Calculated properties

Cs4Si3Te3 (Fmm2); r2SCAN meta-GGA; lattice constant a: 9.196 Å; lattice constant b: 11.25 Å; lattice constant c: 16.77 Å; density: 3.826 g/cm³; mean distance to the nearest neighbour: 3.021 Å
HgMgSe2 (P3m1), ordered P3m1 structure with 38% unlike-atom pairs; r2SCAN meta-GGA; volume: 28 Å³ per atom
cubic O3SnSr, ε = +2% along [001], all other strain components zero; DFT (PBE); mean electronic relative permittivity: 4.582; long-wavelength refractive index (mean over directions): 2.140; lowest optical phonon at the zone centre (negative if imaginary): -25.34 cm⁻¹
Fe3S3Tl (P63/m); PET-OMat-S (machine-learned potential); elastic constant C44: 9.67 GPa; Poisson's ratio (Hill average): 0.185